tetragonal (P42/nmc) HfO2 with Gd on 6.25% of the cation sites and compensating vacancies on 1.56% of the O sites, stress-free, one quasi-random Hf30Gd2O63 cell
functional: r²SCAN+rVV10
mean Bader charge of Gd: 2.22 e
mean Bader charge of Hf: 2.74 e
mean Bader charge of O: -1.37 e